{"compound": "a single Na adatom on TiN(111), with a full layer of O in the places of the next N", "method": "r2SCAN+rVV10", "remark": "an idealized termination", "shortest interatomic distance to O at the equilibrium adsorption site (lowest in energy) [Å]": 2.32, "perpendicular height over the clean surface's highest atom, in the most favorable site [Å]": 1.65, "q_Bader at the most stable adsorption site [e]": 0.92, "abs(μ_spin) on the adatom (Hirshfeld, lowest site) [Bohr magnetons]": 0.00}
{"compound": "bare Rh(111)", "system": "ordered monolayer of the thiol C12H10S (R-SH → RS* + ½ H2, R = biphenyl-4-yl)", "method": "optB88-vdW on rev-vdW-DF2 geometries", "remark": "not checked against measurements; a small difference, which magnifies errors", "incremental reaction energy per added molecule (3.22 → 4.02 nm⁻², negative if exothermic) [eV]": -2.5, "incremental reaction energy per added molecule (4.02 → 4.60 nm⁻², negative if exothermic) [eV]": -1.0}
{"compound": "MgO (magnesium oxide)", "space_group": "Fm-3m", "system": "Ag on the Mg site, charge +2, spin 1/2, about D4h symmetry, nucleus: Ag with 6 O at 2.02 to 2.17 Å, part of the defect and with the most spin", "method": "PBEsol on HSE06 geometries", "∫(ρ↑ − ρ↓) dV over the atom's Voronoi cell [electrons]": 0.305}
{"compound": "low-density a-InGaZnO4 (ρ = 5.53 g/cm³)", "system": "Ga atom (bonded to 4 O; 3.93 Å from the defect) at two interstitial H from a split H2 (charge 0; as one H on metal and a hydroxyl; the metals nearest to either H are Zn at 1.7 Å, Zn at 1.7 Å, Zn at 2.3 Å, Ga at 2.4 Å and Ga at 2.6 Å)", "method": "r2SCAN", "remark": "such values missed their lab check; a learned potential made the glass", "⁷¹Ga C_Q [MHz]": 19.3, "electric field gradient asymmetry parameter": 0.69}
{"compound": "hydroxyl-covered monoclinic ZrO2(-111) with a bridging OH density of 4.5 × 10¹⁴ cm⁻²", "system": "C atom (bonded to 2 H and 2 C; one of 2 alike) of intact adsorbed BuSH, adsorbate coverage of 0.75 per nm²", "method": "r2SCAN ΔSCF on r2SCAN+rVV10 geometries", "remark": "not checked against measurements; at best metastable, as a reacted form is lower; a bond of the surface opens", "core-level C 1s binding-energy shift (relative to C bonded to 2 H and 2 C in gaseous BuSH, the lower in binding energy of 2 such) [eV]": -1.03, "initial-state part of the C 1s shift (relative to C bonded to 2 H and 2 C in gaseous BuSH, the lower in binding energy of 2 such) [eV]": 0.21, "final-state (screening) part of the C 1s shift (relative to C bonded to 2 H and 2 C in gaseous BuSH, the lower in binding energy of 2 such) [eV]": -1.24}
{"compound": "ordinary carbon-carbon bond near the boundary between SiO2 and the polar faces of the 4H polytype of SiC (model 4)", "system": "1.1 Å into the 4H-SiC from interface 1, the Si face, (0001), of 4H-SiC against SiO2, total charge 0, reaction: C-C + H2S → C-SH + H-C", "method": "RPBE", "remark": "one path at one site in one model; an end point may not be fully relaxed; not checked against measurements", "initial-state energy on the reaction path, measured from the bare neutral site and isolated H2S [eV]": 2.50}
{"compound": "amorphous indium gallium zinc oxide with an atomic ratio of In:Ga:Zn = 3:2:1", "system": "O atom (bonded to 3 In and 1 Ga; 3.46 Å from the defect) at an O vacancy holding two H (charge +2; as one H on metal and a hydroxyl; the missing O was bonded to 2 In and 2 Ga; nearest metals Ga at 1.7 Å, In at 2.3 Å, In at 2.4 Å, Ga at 2.6 Å and In at 3.5 Å)", "method": "LAK on r2SCAN geometries", "remark": "such values missed their lab check; a learned potential made the glass", "oxygen-17 quadrupolar coupling C_Q [MHz]": 2.58}
{"compound": "β-Si3N4(0001) (NH2: 6.0 nm⁻², NH: 6.0 nm⁻²)", "system": "etch step (*N)2(*NH)Si(OCH3) + H2O(g) → (*N)2(*NH)Si(OH) + CH3OH(g) (H2O replacing OCH3), simulation cell of 1.50 nm²", "method": "transition-state theory on rev-vdW-DF2//r2SCAN+rVV10", "remark": "r2SCAN+rVV10 missed its lab check on barriers; a lower path may exist", "log10(r/s⁻¹) for barrier crossing per vacant site from the gas at 1 Torr and 25 °C": -29.7, "log10(r/s⁻¹) for barrier crossing per vacant site from the gas at 1 Torr and 250 °C": -16.2, "log10(r/s⁻¹) for barrier crossing per vacant site from the gas at 1 Torr and 600 °C": -9.0, "decadic logarithm of the barrier-crossing rate constant in s⁻¹ from the adsorbed state at 25 °C": -26.3, "decadic logarithm of the barrier-crossing rate constant in s⁻¹ from the adsorbed state at 250 °C": -9.9, "decadic logarithm of the barrier-crossing rate constant in s⁻¹ from the adsorbed state at 600 °C": -1.2}
{"compound": "amorphous indium gallium zinc oxide with an atomic ratio of In:Ga:Zn = 3:1:1", "system": "In atom (bonded to 6 O; 3.72 Å from the defect) at an O vacancy holding one H (charge +1; as H on metal; the missing O was bonded to 2 In, 1 Ga and 1 Zn; nearest metals Ga at 1.7 Å, In at 2.2 Å, In at 2.3 Å, Zn at 2.7 Å and Ga at 3.2 Å)", "method": "HSE06 on r2SCAN geometries", "remark": "such values missed their lab check, which had only other elements; a learned potential made the glass; includes a lasting rearrangement of the glass", "¹¹⁵In quadrupolar coupling constant C_Q [MHz]": 255}
{"compound": "clean Cu(111)", "system": "O atom (bonded to H and C; donating an H bond to O) of intact adsorbed 2,2,6,6-tetramethyl-3,5-heptanedione (enol), adsorbate coverage of 0.67 per nm²", "method": "r2SCAN+rVV10", "length of the O–H bond [Å]": 1.02, "length of the O–C bond [Å]": 1.32, "H···O distance of the donated hydrogen bond [Å]": 1.55, "z − z(top heavy atom of the adsorbate-free surface) [Å]": 2.7}
{"compound": "zinc-blende gallium arsenide", "system": "Si on the As site paired with the As vacancy, q = +2, point group Cs", "method": "HSE06 at r2SCAN's lattice", "Si–Ga separation averaged over 4 neighbours of the defect's silicon atom (64-site supercell, single-k-point sampling) [Å]": 2.368}
{"compound": "ZrSiO4", "space_group": "I41/amd", "system": "vacancy of O next to a vacancy of O, charge -3, spin 1/2, about C1 symmetry, nucleus: O with 1 Si at 1.61 Å and 2 Zr at 2.18 to 2.42 Å, 3.73 Å from the atom with the most spin", "method": "DD-PBE0 on HSE06 geometries", "remark": "the sign means little, as η is near 1", "¹⁷O quadrupolar coupling constant C_Q [MHz]": -2.59}
{"compound": "perovskite SrZrO3:La,Li (1 La_Sr + 1 Li_Sr per 8 f.u.)", "system": "most stable configuration found, stress-free, Pm symmetry", "method": "r2SCAN+rVV10", "remark": "not checked against measurements", "O-projected weight of the valence band edge": 0.95, "Zr contribution to the conduction band minimum": 0.83, "Sr contribution to the conduction band minimum": 0.09, "O contribution to the conduction band minimum": 0.07}
{"compound": "hydroxylated α-Al2O3(0001), with 15.3 bridging OH per nm²", "system": "Si atom (in a molecule with no bond to the surface; bonded to 3 O and C) of intact adsorbed SiPh(OMe)3, coverage 0.73 per nm²", "method": "r2SCAN ΔSCF on r2SCAN+rVV10 geometries", "remark": "its lab check passed, but had no case like this", "Si 2p3/2 binding energy (referenced to the vacuum level of the adsorbate-free surface, calibrated to one measured line) [eV]": 106.96}
{"compound": "clean m-HfO2(001)", "system": "surface Hf atom (bonded to 4 O, and to 2 Cl of the adsorbate; 0.8 Å below the adsorbate-free surface's top heavy atom) beside intact adsorbed HfCl4, adsorbate coverage of 0.95 per nm²", "method": "r2SCAN on r2SCAN+rVV10 geometries", "remark": "the surface is metastable, as it has a lower form; partly dissociated, with a bond stretched by over 18%; a bond of the surface opens", "ground-state QTAIM charge of Hf [e]": 2.54, "Bader charge on Hf in the core-hole state, including the charge of the hole [e]": 2.65}
{"compound": "SiBr2I2 on the Mo/Si-terminated (110) surface of tetragonal MoSi2", "method": "rev-vdW-DF2", "remark": "this method missed its lab check", "adsorption energy E_ads (negative = bound) [eV]": -2.98, "energy of formation from HBr(g), SiH4(g), HI(g) and H2(g) [eV]": -5.80}